With harmonic transition-state theory on RPBE//rev-vdW-DF2, we obtain for the reaction MoO2(acac)2* → MoO(acac)2* + O* on Mo(321) (acac: acetylacetonate) (remark: the barrier may be far too high, as the path may not begin at the reactant's lowest pose) a log10 of the rate constant of the forward reaction in s⁻¹ at 200 °C of 7.9, a log10 of the rate constant of the forward reaction in s⁻¹ at 300 °C of 9.0, a log10 of the rate constant of the forward reaction in s⁻¹ at 400 °C of 9.7 and a log₁₀(k_−1/s⁻¹), reverse step, per site with θ = 1 for each reacting adsorbate, T = 300 °C of 3.0.
With harmonic transition-state theory on r2SCAN+rVV10//rev-vdW-DF2, we obtain for CH₂CHCH₂ loss from Rh(CH₂CHCH₂)₃* to give Rh(CH₂CHCH₂)₂* and CH₂CHCH₂* on Rh(211) with a pre-existing adlayer of 2.2 CH₂CHCH₂ per nm² (1.78 nm² cell) (remark: the same calculation in rev-vdW-DF2 missed its lab check on clean surfaces' barriers; no saddle, as the path falls straight to the products; the slab's lower magnetic state isn't used; may be too fast, as any rise to the separated fragments isn't counted) a log10 of the rate constant of the forward reaction in s⁻¹ at 200 °C of 12.2, a log10 of the rate constant of the forward reaction in s⁻¹ at 300 °C of 12.3, a log10 of the rate constant of the forward reaction in s⁻¹ at 400 °C of 12.4 and a log10 of the reactive sticking coefficient at 300 °C, neglecting site blocking by the layer of 0.0.
Calculations on the elementary step CH₃CH(CH₃)OH* ⟶ CH₃CH(CH₂)OH* + H* on a Ru(0001) surface precovered with 2,4-dimethylpentadienyl (C7H11) at 1.3 nm⁻² (1.59 nm² cell, dmpd: 2,4-dimethylpentadienyl) with harmonic transition-state theory on RPBE//rev-vdW-DF2 (remark: may be too fast, as any rise to the separated fragments isn't counted; the reactant is unbound in this method, so this means little) yield a log10 of the rate constant of the forward reaction in s⁻¹ at 200 °C of 1.8, a log10 of the rate constant of the forward reaction in s⁻¹ at 300 °C of 3.6 and a log10 of the rate constant of the forward reaction in s⁻¹ at 400 °C of 4.9.
Calculations on loss of the Cp ligand from surface-bound AlH2Cp, with AlH₂ and Cp both left adsorbed, on Al/Co-terminated CoAl(110) with harmonic transition-state theory on optB88-vdW//rev-vdW-DF2 (remark: the same calculation in rev-vdW-DF2 missed its lab check on barriers; an adsorbate's ring lies on the surface, and has nearly left its metal; the program warned about an electronic state) yield a log10 of the rate constant of the forward reaction in s⁻¹ at 200 °C of 6.9, a log10 of the rate constant of the forward reaction in s⁻¹ at 300 °C of 8.0 and a log10 of the rate constant of the forward reaction in s⁻¹ at 400 °C of 8.9.